DFT results

According to DFT (r2SCAN), MgB₂O₄ (space group P2₁/c, monoclinic) has a formation energy of -2.70 eV/atom.
According to r2SCAN+rVV10, PaOF₃ (space group Cm, monoclinic) has a formation energy of -4.02 eV/atom.
At the r2SCAN+rVV10 level, double perovskite Cs₂NaFeCl₆ (space group Fm3̄m, cubic) shows a formation energy of -1.92 eV/atom.
At the DFT (r2SCAN) level, KPt₄As₂ (space group R3̄m, rhombohedral) shows a formation energy of -0.35 eV/atom.
According to r2SCAN+U+rVV10, MnTiBr₅ (space group P2/c, monoclinic) has a formation energy of -1.35 eV/atom.
According to DFT (r2SCAN), CsTi₄Hg₄ (space group Cmmm, orthorhombic) has a formation energy of -0.02 eV/atom.
According to DFT (r2SCAN), V₃Co₃Ni₂Pt₄ (space group I4̄m2, tetragonal) has a formation energy of -0.35 eV/atom.
At the DFT-PBE level, Cu(AsF₆)F (space group Imma, orthorhombic) shows a formation energy of -1.88 eV/atom.
At the DFT (r2SCAN) level, Rb2FeVO5 (space group P212121) shows a formation energy of -2.23 eV/atom.
According to DFT (r2SCAN), HfZr₂TiAl₃ (space group P6̄m2, hexagonal) has a formation energy of -0.43 eV/atom.
According to r2SCAN+rVV10, Bi₂Th₅S₁₃ (space group P3̄m1, trigonal) has a formation energy of -1.69 eV/atom.
According to r2SCAN+U+rVV10, NaMoCl6 (space group P-1) has a formation energy of -1.18 eV/atom.
According to DFT-PBE, SrAsBr (space group Pnma) has a formation energy of -1.42 eV/atom.
At the DFT (r2SCAN) level, HoMn₆GaGe₅ (space group Cmm2, orthorhombic) shows a formation energy of -0.28 eV/atom.
At the DFT (r2SCAN) level, Cu₂ScO₄ (space group I4₁/a, tetragonal) shows a formation energy of -1.82 eV/atom.
At the rev-vdW-DF2 level, Dy2RuGa6 (space group Fm-3m) shows a formation energy of -0.55 eV/atom.